DFT results

bare (100)-oriented TiN relative to amorphous Si₃N₄ with surface group densities of 4.3 nm⁻² for NH₂ and 4.3 nm⁻² for NH, initial uptake of RuO4 after the inhibitor trimethoxy(propyl)silane (100 Pa; a full layer wherever it stays), precursor at 10 Pa / transition-state theory on rev-vdW-DF2//r²SCAN+rVV10 (no better than guessing on published processes) (remark: this method missed its lab check on sticking probabilities; first steps on ideal surfaces, not a film's selectivity; one patch of a glass that a learned potential made; the slab has a lower form; this approach missed its lab check on selectivity) / lg of the uptake rate on TiN(100) relative to that on Si₃N₄, at 150 °C 9.5 / lg of the uptake rate on TiN(100) relative to that on Si₃N₄, at 250 °C 9.0